Simulation summary

| crystal | space group | case | theory | remark | result |
|---|---|---|---|---|---|
| BaPt2Al5 | Immm | - | PBEsol + SOC | - | SC gap 0.046 meV; λL 52 nm; coherence length in the superconducting state 2200 nm; Sommerfeld constant γ including the electron-phonon factor (1 + λ) 8.8 mJ/(K² mol of formula units); electronic density of states N(EF) for both spin directions 0.33 per eV per atom; Drude plasma frequency 4.5 eV |
| NiCo5O12 | P-1 | - | r2SCAN+U+rVV10 | - | cv at 298 K 0.546 J/g·K |
| AgZn2InTe4 | I-42m | - | r2SCAN + SOC | The undoped crystal's own electrons and holes change the coefficient by 10 μV/K or more up to 10¹⁸ per cm³ at 900 K, and the second set's often at heavier doping and lower temperature too. Those values hang on the gap, and on giving electrons and holes the same relaxation time. r2SCAN usually makes a gap too narrow. HSE06 gives these bands a gap of 1.28 eV | intrinsic σ/τ along the a axis at 600 K 0.00056 ×10¹⁸ per Ω m s; intrinsic σ/τ along the a axis at 900 K 0.018 ×10¹⁸ per Ω m s; c-axis electrical conductivity per relaxation time σ/τ of the undoped material at 600 K 0.00051 ×10¹⁸ per Ω m s; c-axis electrical conductivity per relaxation time σ/τ of the undoped material at 900 K 0.016 ×10¹⁸ per Ω m s |
| La6UO12 | R-3 | at 300 K | r2SCAN | - | intragranular κ_lat along the a axis (grain size 100 nm) 2.8 W m⁻¹ K⁻¹; κL ∥ b (within one 100 nm grain) 2.8 W m⁻¹ K⁻¹; lattice thermal conductivity along the c axis within a single 100 nm grain 3.1 W m⁻¹ K⁻¹ |
| Sr2ZnAsP | Cmc2_1 | conduction electrons | HSE06 + SOC | - | S (900 K, doping 1e+18 cm⁻³) -555 uV/K; S (900 K, doping 1e+19 cm⁻³) -361 uV/K; S (900 K, doping 1e+20 cm⁻³) -190 uV/K; S (900 K, doping 1e+21 cm⁻³) -81 uV/K |
| Na2PtF6 | P321 | - | r2SCAN | signs depend on the cell's orientation | r41^ion -0.64 pm/V; r11^ion 0.11 pm/V |
| bismuth orthotantalate | Pnna | p-type transport | r2SCAN + SOC | - | peak thermoelectric power factor per relaxation time at room temperature 12 ×10¹⁰ W/(m K² s); peak thermoelectric power factor per relaxation time at 600 K 25 ×10¹⁰ W/(m K² s); peak thermoelectric power factor per relaxation time at 900 K 33 ×10¹⁰ W/(m K² s) |
| YSb3O9 | P21/m | - | r2SCAN | - | average on-site force constant of Y 216 N/m; average on-site force constant of Sb 576 N/m; average on-site force constant of O 243 N/m |
| BaSrHfZrO6 | P2_1 | conduction electrons | HSE06 + SOC | - | peak thermoelectric power factor per relaxation time at room temperature for a thermopower magnitude of 100 μV/K or more 8.7 ×10¹⁰ W/(m K² s); peak thermoelectric power factor per relaxation time at 600 K for a thermopower magnitude of 100 μV/K or more 35 ×10¹⁰ W/(m K² s) |
| LaOSe | Cmce | - | r2SCAN | - | electron polaron coupling constant α 1.83; stabilisation energy of the electron polaron 74 meV; electron polaron mass 0.97 m₀; Fröhlich electron-phonon coupling parameter for holes 1.68; hole polaron stabilization energy 67 meV; m_pol (holes) 0.95 m₀ |
| Eu7Cl2F12 | P-6 | - | r2SCAN and HSE06 | - | maximum squared thickness-shear coupling factor 2.5 %; maximum clamped-film piezoelectric constant e31,f 0.38 C/m2; largest piezoelectric energy harvesting (PEH) figure of merit 1.7 GPa |
| Ag3WO3F3 | R3 | p-type transport | r2SCAN + SOC | - | S (900 K, doping 1e+18 cm⁻³) 814 uV/K; S (900 K, doping 1e+19 cm⁻³) 616 uV/K; S (900 K, doping 1e+20 cm⁻³) 418 uV/K; S (900 K, doping 1e+21 cm⁻³) 218 uV/K |
| Ca2BiSbO6 | R3 | - | r2SCAN | - | stiffness coefficient c15 -12.1 GPa |
| K2NaVF6 | R-3m | - | r2SCAN+U | - | shortest V–F distance 1.94 Å; shortest Na–F distance 2.21 Å; shortest K–F distance 2.93 Å |
| ordered Mg0.25Zn0.75Te | I-42m | at 300 K | r2SCAN+rVV10 | - | phonon thermal conductivity (κph) 13 W m⁻¹ K⁻¹; κL (isotopically pure) 13 W m⁻¹ K⁻¹; κ_lat (grain size 100 nm) 4.2 W m⁻¹ K⁻¹; lattice thermal diffusivity αL 9.6 mm²/s; volumetric specific heat at constant volume 1.35 MJ/(m³ K); heat-capacity-weighted relative anharmonic linewidth (% of phonon frequency) 1.0 |
| BaMn(SeO4)2 | R-3 | at 600 K | r2SCAN+U | - | intragranular κ_lat along the a axis (grain size 100 nm) 1.1 W m⁻¹ K⁻¹; κL ∥ b (within one 100 nm grain) 1.1 W m⁻¹ K⁻¹; lattice thermal conductivity along the c axis within a single 100 nm grain 0.91 W m⁻¹ K⁻¹ |